First-principles data

## Ag₂GaBS₄ in I4̄
r²SCAN shifted to the HSE06 gap results
direct absorption onset at α = 1 μm⁻¹: 3.10 eV
calculated absorption threshold measured from the band-gap energy: 0.28 eV
direct absorption onset at α = 10 μm⁻¹: 3.79 eV
direct optical absorption coefficient α at λ = 589 nm: 0.00 per μm
theoretical maximum power conversion efficiency of a 0.5 μm thick solar cell from direct absorption: 3.6 %

## C₄H₁₃GaN₂ in P1̄
r²SCAN+rVV10 shifted to the HSE06 gap results
direct absorption onset at α = 1 μm⁻¹: 5.57 eV
calculated absorption threshold measured from the band-gap energy: 0.12 eV
direct absorption onset at α = 10 μm⁻¹: 6.56 eV
direct optical absorption coefficient α at λ = 589 nm: 0.00 per μm
theoretical maximum power conversion efficiency of a 0.5 μm thick solar cell from direct absorption: 0.0 %

## K₂Cu₃P₄O₁₂F₄ in P2₁/c
r²SCAN shifted to the HSE06 gap results
direct absorption onset at α = 1 μm⁻¹: 4.06 eV
calculated absorption threshold measured from the band-gap energy: 0.16 eV
direct absorption onset at α = 10 μm⁻¹: 4.10 eV
direct optical absorption coefficient α at λ = 589 nm: 0.00 per μm
theoretical maximum power conversion efficiency of a 0.5 μm thick solar cell from direct absorption: 0.0 %

## Ni₂(OH)₃Cl in R3̄m
r²SCAN+U shifted to the HSE06 gap results
direct absorption onset at α = 1 μm⁻¹: 5.13 eV
calculated absorption threshold measured from the band-gap energy: 1.02 eV
direct absorption onset at α = 10 μm⁻¹: 5.95 eV
direct optical absorption coefficient α at λ = 589 nm: 0.00 per μm
theoretical maximum power conversion efficiency of a 0.5 μm thick solar cell from direct absorption: 0.0 %

## C₁₆H₂₀N₁₀O₄S₂Zn in P1̄
r²SCAN+rVV10 shifted to the HSE06 gap results
direct absorption onset at α = 1 μm⁻¹: 3.67 eV
calculated absorption threshold measured from the band-gap energy: 0.00 eV
direct absorption onset at α = 10 μm⁻¹: 3.70 eV
direct optical absorption coefficient α at λ = 589 nm: 0.00 per μm
theoretical maximum power conversion efficiency of a 0.5 μm thick solar cell from direct absorption: 0.7 %

## (C₆H₈N₄)I₂ in C2/m
r²SCAN+rVV10 shifted to the HSE06 gap results
direct absorption onset at α = 1 μm⁻¹: 3.83 eV
calculated absorption threshold measured from the band-gap energy: 0.01 eV
direct absorption onset at α = 10 μm⁻¹: 4.15 eV
direct optical absorption coefficient α at λ = 589 nm: 0.00 per μm
theoretical maximum power conversion efficiency of a 0.5 μm thick solar cell from direct absorption: 0.2 %

## YNpO₄(OH)₂ in P1̄
r²SCAN shifted to the HSE06 gap results
direct absorption onset at α = 1 μm⁻¹: 3.34 eV
calculated absorption threshold measured from the band-gap energy: 0.20 eV
direct absorption onset at α = 10 μm⁻¹: 4.38 eV
direct optical absorption coefficient α at λ = 589 nm: 0.00 per μm
theoretical maximum power conversion efficiency of a 0.5 μm thick solar cell from direct absorption: 1.7 %

## KBPO4F in Cc
r²SCAN shifted to the HSE06 gap results
direct absorption onset at α = 1 μm⁻¹: 8.80 eV
calculated absorption threshold measured from the band-gap energy: 0.57 eV
direct absorption onset at α = 10 μm⁻¹: 9.94 eV
direct optical absorption coefficient α at λ = 589 nm: 0.00 per μm
theoretical maximum power conversion efficiency of a 0.5 μm thick solar cell from direct absorption: 0.0 %

## K₃UNb₂O₉ in P3̄m1
r²SCAN+U shifted to the HSE06 gap results
direct absorption onset at α = 1 μm⁻¹: 4.02 eV
calculated absorption threshold measured from the band-gap energy: 1.12 eV
direct absorption onset at α = 10 μm⁻¹: 4.72 eV
direct optical absorption coefficient α at λ = 589 nm: 0.00 per μm
theoretical maximum power conversion efficiency of a 0.5 μm thick solar cell from direct absorption: 0.4 %

## LiCeOSe in P4/nmm
r²SCAN shifted to the HSE06 gap results
direct absorption onset at α = 1 μm⁻¹: 3.03 eV
calculated absorption threshold measured from the band-gap energy: 0.09 eV
direct absorption onset at α = 10 μm⁻¹: 5.72 eV
direct optical absorption coefficient α at λ = 589 nm: 0.00 per μm
theoretical maximum power conversion efficiency of a 0.5 μm thick solar cell from direct absorption: 3.5 %

## C₁₅H₁₅NO in P2₁
r²SCAN+rVV10 shifted to the HSE06 gap results
direct absorption onset at α = 1 μm⁻¹: 5.37 eV
calculated absorption threshold measured from the band-gap energy: 0.10 eV
direct absorption onset at α = 10 μm⁻¹: 5.39 eV
direct optical absorption coefficient α at λ = 589 nm: 0.00 per μm
theoretical maximum power conversion efficiency of a 0.5 μm thick solar cell from direct absorption: 0.0 %

## K4P4O12·2H2O in P-1
r²SCAN shifted to the HSE06 gap results
direct absorption onset at α = 1 μm⁻¹: 7.78 eV
calculated absorption threshold measured from the band-gap energy: 0.70 eV
direct absorption onset at α = 10 μm⁻¹: 8.98 eV
direct optical absorption coefficient α at λ = 589 nm: 0.00 per μm
theoretical maximum power conversion efficiency of a 0.5 μm thick solar cell from direct absorption: 0.0 %

## ordered K₀.₅Na₀.₅CeBr₄ in P2/m
r²SCAN+U shifted to the HSE06 gap results
direct absorption onset at α = 1 μm⁻¹: 5.83 eV
calculated absorption threshold measured from the band-gap energy: 1.17 eV
direct absorption onset at α = 10 μm⁻¹: 6.76 eV
direct optical absorption coefficient α at λ = 589 nm: 0.00 per μm
theoretical maximum power conversion efficiency of a 0.5 μm thick solar cell from direct absorption: 0.0 %

## NaGd(SeO₄)₂ in P1̄
r²SCAN shifted to the HSE06 gap results
direct absorption onset at α = 1 μm⁻¹: 5.99 eV
calculated absorption threshold measured from the band-gap energy: 0.25 eV
direct absorption onset at α = 10 μm⁻¹: 6.79 eV
direct optical absorption coefficient α at λ = 589 nm: 0.00 per μm
theoretical maximum power conversion efficiency of a 0.5 μm thick solar cell from direct absorption: 0.0 %

## Tl₂Cu₃PdF₁₂ in C2
r²SCAN shifted to the HSE06 gap results
direct absorption onset at α = 1 μm⁻¹: 3.20 eV
calculated absorption threshold measured from the band-gap energy: 0.07 eV
direct absorption onset at α = 10 μm⁻¹: 3.26 eV
direct optical absorption coefficient α at λ = 589 nm: 0.00 per μm
theoretical maximum power conversion efficiency of a 0.5 μm thick solar cell from direct absorption: 2.8 %

## Pr2O2BrCl in P4mm
r²SCAN shifted to the HSE06 gap results
remark: 4f levels left out
direct absorption onset at α = 1 μm⁻¹: 6.44 eV
calculated absorption threshold measured from the band-gap energy: 0.63 eV
direct absorption onset at α = 10 μm⁻¹: 6.59 eV
direct optical absorption coefficient α at λ = 589 nm: 0.00 per μm
theoretical maximum power conversion efficiency of a 0.5 μm thick solar cell from direct absorption: 0.0 %

## Fr2PuO3 in Cmc21
r²SCAN+rVV10 shifted to the HSE06 gap results
direct absorption onset at α = 1 μm⁻¹: 3.32 eV
calculated absorption threshold measured from the band-gap energy: 0.17 eV
direct absorption onset at α = 10 μm⁻¹: 4.65 eV
direct optical absorption coefficient α at λ = 589 nm: 0.00 per μm
theoretical maximum power conversion efficiency of a 0.5 μm thick solar cell from direct absorption: 1.5 %

## Bi₃VO₇ in P1̄
r²SCAN shifted to the HSE06 gap results
direct absorption onset at α = 1 μm⁻¹: 3.85 eV
calculated absorption threshold measured from the band-gap energy: 0.02 eV
direct absorption onset at α = 10 μm⁻¹: 4.34 eV
direct optical absorption coefficient α at λ = 589 nm: 0.00 per μm
theoretical maximum power conversion efficiency of a 0.5 μm thick solar cell from direct absorption: 0.1 %

## CaMg₃₀ZnO₃₂ in P4/mmm
r²SCAN shifted to the HSE06 gap results
direct absorption onset at α = 1 μm⁻¹: 6.36 eV
calculated absorption threshold measured from the band-gap energy: 0.17 eV
direct absorption onset at α = 10 μm⁻¹: 6.86 eV
direct optical absorption coefficient α at λ = 589 nm: 0.00 per μm
theoretical maximum power conversion efficiency of a 0.5 μm thick solar cell from direct absorption: 0.0 %

## BaSrMnS₃ in Pnma
r²SCAN+rVV10 shifted to the HSE06 gap results
direct absorption onset at α = 1 μm⁻¹: 3.27 eV
calculated absorption threshold measured from the band-gap energy: 0.50 eV
direct absorption onset at α = 10 μm⁻¹: 3.69 eV
direct optical absorption coefficient α at λ = 589 nm: 0.00 per μm
theoretical maximum power conversion efficiency of a 0.5 μm thick solar cell from direct absorption: 2.3 %

## Yb(H₂SO₄)₂(HSO₄)₂ in P1̄
r²SCAN+rVV10 shifted to the HSE06 gap results
direct absorption onset at α = 1 μm⁻¹: 4.69 eV
calculated absorption threshold measured from the band-gap energy: 1.69 eV
direct absorption onset at α = 10 μm⁻¹: 5.02 eV
direct optical absorption coefficient α at λ = 589 nm: 0.00 per μm
theoretical maximum power conversion efficiency of a 0.5 μm thick solar cell from direct absorption: 0.7 %

## NH4NaPO3F·H2O in Pc
r²SCAN+rVV10 shifted to the HSE06 gap results
direct absorption onset at α = 1 μm⁻¹: 7.72 eV
calculated absorption threshold measured from the band-gap energy: 0.81 eV
direct absorption onset at α = 10 μm⁻¹: 8.77 eV
direct optical absorption coefficient α at λ = 589 nm: 0.00 per μm
theoretical maximum power conversion efficiency of a 0.5 μm thick solar cell from direct absorption: 0.0 %

## LuY₃O₆ in C2
r²SCAN shifted to the HSE06 gap results
direct absorption onset at α = 1 μm⁻¹: 5.68 eV
calculated absorption threshold measured from the band-gap energy: 0.08 eV
direct absorption onset at α = 10 μm⁻¹: 6.49 eV
direct optical absorption coefficient α at λ = 589 nm: 0.00 per μm
theoretical maximum power conversion efficiency of a 0.5 μm thick solar cell from direct absorption: 0.0 %

## TlRaIO6 in P312
r²SCAN shifted to the HSE06 gap results
direct absorption onset at α = 1 μm⁻¹: 3.89 eV
calculated absorption threshold measured from the band-gap energy: 0.76 eV
direct absorption onset at α = 10 μm⁻¹: 4.53 eV
direct optical absorption coefficient α at λ = 589 nm: 0.00 per μm
theoretical maximum power conversion efficiency of a 0.5 μm thick solar cell from direct absorption: 0.6 %